Computed values

(110)-oriented ScTa4Fe5 surface (space group P4/mmm), slab thickness = 8.6 Å by HSE06 → magnetic moment per atom 0.5 μB/atom
(0001)-oriented MnFe3 surface (space group P63/mmc), slab thickness = 7.8 Å by TM → magnetic moment per atom 3.0 μB/atom
Co5Cu7 (space group Cmmm) by HSE06 → magnetic moment per atom 0.8 μB/atom
(11-20)-oriented Cs2FeF6 surface (space group P-3m1), slab thickness = 9.1 Å by r2SCAN → magnetic moment per atom 0.4 μB/atom
LaCoAs2 (space group P4/nmm) by PBEsol → magnetic moment per atom 0.1 μB/atom
BaSr2FeSn2O9 (space group P-3m1) by LDA+U → magnetic moment per atom 0.3 μB/atom
Eu2PBr (space group R-3m), (11-20) surface, 4.2 Å film by HSE06 → magnetic moment per atom 3.5 μB/atom
(110)-oriented Zr2CrZn surface (space group P4/mmm), slab thickness = 9.2 Å by BEEF-vdW → magnetic moment per atom 0.4 μB/atom
(100)-oriented NaCuF3 surface (space group Pnma), slab thickness = 5.6 Å by HSE06 (remark: doubtful: two programs disagree under PBEsol) → magnetic moment per atom 0.2 μB/atom
RhPtPd4, thin (001)-oriented layer, ~13 Å thick, indexed on the ordered crystal's axes, outermost Pd replaced by Cu by HSE12s → magnetic moment per atom 0.6 μB/atom
CrSeBr (space group P3m1), 2D sheet, 3 monolayers by HSE06 → magnetic moment per atom 1.0 μB/atom
Ta6CrGa (space group Pm-3) by AM05 → magnetic moment per atom 0.1 μB/atom
(110)-oriented FeCo4Al5 surface (space group P4/mmm), slab thickness = 8.0 Å by PBEsol → magnetic moment per atom 0.2 μB/atom
(010)-oriented AgNi2GaF8 surface (space group Cmmm), slab thickness = 10.1 Å by PBEsol → magnetic moment per atom 0.3 μB/atom
U2AsN2 (space group P-3m1) by TM → magnetic moment per atom 0.6 μB/atom
Ni5Sn (space group Cmmm) by BEEF-vdW (remark: doubtful) → magnetic moment per atom 0.0 μB/atom